Computed values

* ScBr2I (P63/mmc), on the lattice of TlBr2I: LDA (remark: without LO-TO splitting) top zone-centre optical mode 147 1/cm
* Ba3SrBr4I4 (I4mm): TPSS (remark: doubtful: it includes the strain energy of another functional's geometry) ΔEf -2.15 eV/atom
* ZnCu2GeTe4 (I-4, No. 82), +2% uniaxial strain along [100], other dimensions held: r2SCAN E_strain 2.638 meV per atom, uniaxial stress (tension positive) 1.516 GPa
* InAlAg2O4 (C2/m, No. 12): r2SCAN volumetric mass density 6.810 g/cm^3, average nearest-neighbor distance ⟨dNN⟩ 2.003 angstrom, cell parameter a 12.52 angstrom, b 3.063 angstrom, c-axis lattice parameter 5.407 angstrom, cell angle beta (conventional cell) 97.45 deg
* RuYP (P-62m, No. 189): HSE06 DOS within ~0.2 eV of EF 0.223 states/eV per atom
* GaHf2C (P63/mmc, No. 194): PBEsol minimum optical phonon frequency ω_min at the Γ point (imaginary modes negative) 52.69 1/cm
* ZnMgSSe (R3m, No. 160), +3% biaxial strain in the (10-10) plane, other dimensions held: HSE06 theoretical direct band gap 2.431 eV
* Ga2CaP2O7 (R32, No. 155): RPA@r²SCAN ΔEf -2.21 eV/atom
* In3Ni3Pd2 (P-62m, No. 189): AM05 (remark: doubtful: it includes the strain energy of another functional's geometry) ΔEf -0.14 eV/atom
* NiWTi2 (Fm-3m, No. 225), +0.5% uniaxial strain along [001]: HSE06 cell volume per atom 14.5 Å3/atom
* Sn2SeS3 (R-3m, No. 166): PBEsol+D3(BJ) (remark: doubtful: it includes the strain energy of another functional's geometry) ΔE_mix vs. Fd-3m SnS2 and Fd-3m SnSe2 0.622 meV per atom
* Zn5Ge (C2/m), on the lattice of Pd5Ge: HSE03 theoretical VBM–CBM gap 0.00 eV